Computed values

Task: estimate the DFT (PBEsol) result for MgCuSn (space group P4/nmm, #129).
Answer: ΔE_f -0.15 eV/atom

Q: What does r2SCAN meta-GGA give for CdGeS3 (space group I-42d, #122)?
A: The ΔE_f is -0.55 eV/atom.

Task: estimate the r2SCAN meta-GGA result for VSi (space group P213, #198).
Answer: ΔE_f -0.45 eV/atom

Task: estimate the r2SCAN+rVV10 result for LiScSe2 (space group Fd-3m, #227).
Answer: ΔE_f -1.84 eV/atom

Task: estimate the r2SCAN meta-GGA result for ScWTcOs (space group F-43m, #216).
Answer: ΔE_f -0.33 eV/atom

Task: estimate the r2SCAN+rVV10 result for Li3Be2I7 (space group Cmce, #64).
Answer: ΔE_f -0.99 eV/atom

Q: What does r2SCAN+rVV10 give for CaMg5Sb2As2 (space group P-3m1)?
A: The ΔE_f is -0.78 eV/atom.

Task: estimate the HSE06 hybrid DFT result for ZnAsP (space group P21, #4).
Answer: ΔE_f -0.22 eV/atom

When BaMoO3 (Pm-3m) is measured, the formation enthalpy is -1234 kJ/mol.
Task: estimate the r2SCAN+rVV10 result for cubic perovskite BaMoO3 (space group Pm-3m).
Answer: ΔE_f -2.72 eV/atom

Task: estimate the r2SCAN meta-GGA result for W9Al2Si (space group P42/mmc, #131).
Answer: ΔE_f -0.08 eV/atom

Task: estimate the r2SCAN+rVV10 result for ScAl2N3 (space group R3m, #160).
Answer: ΔE_f -1.70 eV/atom

Q: What does r2SCAN+D4 give for CdIBr (space group P3m1, #156)?
A: The ΔE_f is -0.87 eV/atom.

Q: What does r2SCAN+rVV10 give for NaTa2O5 (space group Cmmm, #65)?
A: The ΔE_f is -2.86 eV/atom.

Task: estimate the r2SCAN meta-GGA result for Cu2ScS4 (space group P-3m1, #164).
Answer: ΔE_f -0.98 eV/atom

Q: What does DFT (PBEsol) give for Pd3In4 (space group P4/mmm, #123)?
A: The ΔE_f is -0.47 eV/atom.

Task: estimate the vdW-DF-cx result for CaInBr3 (space group Cmcm).
Answer: ΔE_f -1.52 eV/atom

Task: estimate the r2SCAN+rVV10 result for Li2TeCl6 (space group P-31m, #162).
Answer: ΔE_f -1.38 eV/atom

Task: estimate the r2SCAN meta-GGA result for KNaTa2O6 (space group R3, #146).
Answer: ΔE_f -2.90 eV/atom

Task: estimate the r2SCAN+rVV10 result for Nb3O4N2Br (space group Pmm2, #25).
Answer: ΔE_f -1.86 eV/atom

Task: estimate the r2SCAN meta-GGA result for MgIr6 (space group R-3).
Answer: ΔE_f -0.10 eV/atom

Task: estimate the r2SCAN meta-GGA result for lithium cadmium vanadate (LiCdVO4) (space group Pc, #7).
Answer: ΔE_f -2.17 eV/atom

Task: estimate the DFT-LDA result for NaGa2Al2 (space group I4/mmm, #139).
Answer: ΔE_f -0.14 eV/atom

Task: estimate the r2SCAN+rVV10 result for AcPbBi2 (space group P4/mmm).
Answer: ΔE_f -0.61 eV/atom

Q: What does r2SCAN meta-GGA give for LiMg2In2 (space group R-3m) (no spin)?
A: The ΔE_f is -0.11 eV/atom.

Task: estimate the r2SCAN meta-GGA result for Ca2RhH7 (space group R-3m, #166).
Answer: ΔE_f -0.56 eV/atom

Q: What does HSE06 hybrid DFT give for Cu2In3Si6As9 (space group P1, #1)?
A: The ΔE_f is -0.16 eV/atom.

Q: What does r2SCAN meta-GGA give for LuAgZnS3 (space group R3m, #160)?
A: The ΔE_f is -1.32 eV/atom.

Task: estimate the r2SCAN meta-GGA result for TiGeO4 (space group I41md, #109).
Answer: ΔE_f -2.52 eV/atom

Q: What does rev-vdW-DF2 give for lead bromoiodide (PbIBr) (space group Pnma, #62)?
A: The ΔE_f is -0.78 eV/atom.

Q: What does r2SCAN meta-GGA give for Hg8Sb3O4F15 (space group P-1, #2)?
A: The ΔE_f is -1.68 eV/atom.

Q: What does r2SCAN+rVV10 give for Cs2Cu2TiTe4 (space group C222)?
A: The ΔE_f is -0.87 eV/atom.

Q: What does r2SCAN meta-GGA give for Th2Zr3B10 (space group P6/mmm)?
A: The ΔE_f is -0.83 eV/atom.